* pristine (0001) facet of β-phase Si3N4, C atom (bonded to 3 H and C; C-C 1.53 Å; one of 3 alike) of intact adsorbed W(NtBu)2(NMe2)2, θ = 0.67 nm⁻²: r2SCAN on r2SCAN+rVV10 geometries (remark: the surface is metastable, as it has a lower form; partly dissociated, with a bond stretched by over 18%) Bader effective charge of carbon in the ground state 0.05 e, net Bader charge of the core-ionized carbon atom, core-hole charge included -1.10 e, increase in the adsorbate's Bader electron population with the core hole (an overestimate of the charge transfer) 0.18, highest minus lowest initial-state C 1s core-level shift (CLS) among like atoms 0.41 eV
* Cu substituting for Ni at the coincidence interface of Pnma NiSi(010) with Ta-terminated WC-type TaN(0001), one solute atom per 1.42 nm², matched at 5:19 surface cells, rotated by 7.4°, TaN strained by 3.5% and -3%: PBEsol (remark: not checked against measurements; an idealized interface, with no sites tried inside the TaN) minimum segregation energy over all sites, relative to a substitutional site in bulk NiSi (negative if bound) -0.67 eV
* sellaite (magnesium fluoride), Bi substitutional on Mg: HSE06 lowest value of q among the stable charge states -3 e
* amorphous In-Ga-Zn oxide (In:Ga:Zn = 3:1:2), O atom (bonded to 2 In, 1 Ga and 1 Zn; 3.22 Å from the defect) at an O vacancy holding two H (charge +2; as one H on metal and a hydroxyl; the missing O was bonded to 4 In; nearest metals In at 2.1 Å, In at 2.3 Å, In at 2.3 Å, In at 2.6 Å and Ga at 3.5 Å): HSE06 on r2SCAN geometries (remark: such values missed their lab check; a learned potential made the glass) C_Q(¹⁷O) -2.94 MHz